Computed values

With r2SCAN, we obtain for a Mo vacancy in a stack of amorphous Al2O3 between Mo(110) electrodes (electrode termination layer at interface 1, bonded to 3 Al and 10 Mo atoms, sheet density 8.9×10¹³/cm²) (remark: one site in one model; the defect moves or rebonds away from this site) a minimum Mo–Mo separation across the vacancy of 2.60 angstrom.